Simulation summary

- AlN, Al-site Be complexed with Al-site Ge (BeAl–GeAl), charge +1, spin 1/2, about C1 symmetry, nucleus: Al with 4 N at 1.86 to 1.90 Å, 1.88 Å from the atom with the most spin: DD-PBE0 on HSE06 geometries (remark: the isotropic part lacks core polarization) isotropic ²⁷Al HFCC -28.4 MHz, axial part b of the aluminum-27 hyperfine interaction (A∥ = A_iso + 2b) 1.17 MHz
- α-Al2O3 (R-3c), Ge on Al's site next to Hf on Al's site, charge -1, spin 1/2, about C3 symmetry, nucleus: Al with 6 O at 1.85 to 1.98 Å, 4.73 Å from the atom with the most spin, mean of 3 alike: DD-PBE0 on HSE06 geometries (remark: the isotropic part lacks core polarization) isotropic ²⁷Al HFCC 4.57 MHz, axial part b of the aluminum-27 hyperfine interaction (A∥ = A_iso + 2b) 0.36 MHz